formula & space group & case & theory & remark & result \\
\hline
orthorhombic barium orthosilicate & - & La_{Ba}, 4c position, (x, y, z) = (0.01, 0.25, 0.19), growth chemical potentials minimizing the defect's E_form & r²SCAN with HSE06 band edges & further charges may be stable & defect formation energy ΔH_D,q (q = +1, E_F = E_V) -4.16 eV; defect formation energy ΔH_D,q (q = -1, E_F = E_V) 7.73 eV; defect formation energy ΔH_D,q (q = -2, E_F = E_V) 13.71 eV; defect formation energy ΔH_D,q (q = -3, E_F = E_V) 19.85 eV \\
AuPd9Mn2 & P4/mmm, #123 & - & r²SCAN + SOC & - & magnetocrystalline anisotropy coefficient -0.45 MJ/m³; magnetic anisotropy energy (MAE) -0.25 meV per magnetic atom \\
Be(0001) deposited on MgO(001) & - & - & r²SCAN+rVV10 & - & vertical distance across the interface 2.99 Å \\
TaBa4P4 & P4_2/nmc, #137 & - & r²SCAN & - & Curie point T_c 53 K; mean-field ordering temperature 86 K; paramagnetic Curie–Weiss temperature 86 K; width of the magnon spectrum 306 meV \\
Zn8Au2Cu & C2/m, #12 & - & r²SCAN & - & zz component of the Au electric-field-gradient tensor in its principal axis system 9.05 ×10²¹ V/m²; (V_xx − V_yy)/V_zz at the Au site 0.54 \\
ZnAu2Mg & P6_3/mmc, #194 & 197Au Mössbauer parameters & r²SCAN & - & electric quadrupole splitting at the gold nucleus -1.28 mm/s; zz component of the Au electric-field-gradient tensor in its principal axis system -12.1 ×10²¹ V/m²; (V_xx − V_yy)/V_zz at the Au site 0.00 \\
Rb2IrBr2F4 & I4/mmm & - & r²SCAN & - & Ir NQCC (absolute value) 814 MHz; max. NQR freq. (Ir) 407 MHz \\
PtPd2MgO6 & Cmmm, #65 & Pd_{Pt}, host decomposition products as atomic reservoirs & r²SCAN with HSE06 band edges & further charges may be stable; Its formation energy is below zero at every Fermi level, so either the crystal takes up this defect in bulk, or a competing phase that would limit it isn't listed & formation energy for E_F in the middle of the band gap -0.37 eV \\
ZrGe/InAlAs2(001) interface & - & - & r²SCAN with HSE06 band edges & this method failed its lab check & n-type SBH 0.47 eV; p-type SBH 0.89 eV \\
Nb2Ba5O10 & Cmc2_1, #36 & electrons in the conduction band & HSE06 + SOC & - & highest power factor normalised by the relaxation time at 300 K 4.2 ×10¹⁰ W/(m K² s); highest power factor normalised by the relaxation time at 600 K 11 ×10¹⁰ W/(m K² s); highest power factor normalised by the relaxation time at 900 K 16 ×10¹⁰ W/(m K² s) \\
Au3Ni4YO12 & Im-3, #204 & - & r²SCAN+U & - & elastic shear modulus 74.4 GPa; Young's modulus 198 GPa; universal anisotropy factor A_U 0.14 \\
Cr3SeI6Br & P3m1 & - & r²SCAN + SOC & - & orbital contribution to the Se magnetic moment with spins oriented along the c axis 0.010 μB; orbital contribution to the Br magnetic moment with spins oriented along the c axis 0.002 μB; Se orbital magnetic moment (spin quantization axis along a) 0.013 μB; Br orbital magnetic moment (spin quantization axis along a) 0.002 μB \\
CdCu2SiSe2S2 & Fmm2, #42 & - & HSE06 + SOC & - & undoped electrical conductivity over relaxation time along the a axis at 900 K 7.3e-05 ×10¹⁸ per Ω m s; σ_b/τ (undoped, 900 K) 6e-05 ×10¹⁸ per Ω m s; intrinsic electrical conductivity in the c direction divided by the relaxation time at 900 K 5.8e-05 ×10¹⁸ per Ω m s \\
NbN/AlAs(110) interface & - & - & r²SCAN & - & interfacial energy 1.24 J/m² \\
Sr5Ge2N6 & C2/c, #15 & - & r²SCAN + SOC & - & Seebeck coefficient along the maximum-conductivity direction at zero doping and T = 900 K -1026 μV K⁻¹; intrinsic thermopower along the second most conductive direction at 900 K -805 μV K⁻¹; thermoelectric power of the undoped crystal along its least conducting principal axis at 900 K -829 μV K⁻¹ \\
BiTeSe3 & P2_1/m, #11 & - & r²SCAN + SOC & The undoped crystal's own electrons and holes change the coefficient by 10 μV/K or more up to 10²¹ per cm³ at 300 K, up to 10²¹ at 600 K and up to 10²¹ at 900 K, and the second set's often at heavier doping and lower temperature too. Those values, of which some even have their sign reversed, hang on the overlap, and on giving electrons and holes the same relaxation time. r2SCAN can close a real gap. HSE06 gives these bands no gap & intrinsic thermopower at 300 K with a scattering rate proportional to the density of states 12 μV K⁻¹; intrinsic thermopower at 600 K with a scattering rate proportional to the density of states 13 μV K⁻¹ \\